First-principles data

Task: estimate the r²SCAN+rVV10 result for a gain peak (mostly the antisymmetric N-H stretch of NH2 bonded to Hf and Si) in the infrared difference spectrum (after less before, reacting groups only, field normal to the surface, 20 cm-1 line width) of the step N-H* + HfCl4 → N-HfCl3* + HCl on (101) surface of α-cristobalite SiO₂ with 4.9 NH₂ groups per nm² (computational cell 1.6 nm² in area) (remark: not checked against measurements; one of several forms of this termination; the product may have lower forms).
Answer: IR intensity gain per cell, expressed as a single line of equal peak height 22 km/mol

Task: estimate the r²SCAN+rVV10 result for a gain peak (mostly the Si-H stretch of SiH bonded to three Si; the higher in wavenumber of 2 such) in the infrared difference spectrum (after less before, reacting groups only, field normal to the surface, 20 cm-1 line width) of the step N-H* + MoO2Cl2 → N-MoO2Cl* + HCl on 2×1-reconstructed (100) face of silicon with each row consisting of identically oriented NH₂–Si–Si–H dimers (computational cell 1.2 nm² in area) (remark: not checked against measurements; this method's intensities are noisy on Si and Ge, and weak ones by twofold or more; the product may have lower forms).
Answer: IR intensity gain per cell, expressed as a single line of equal peak height 7.0 km/mol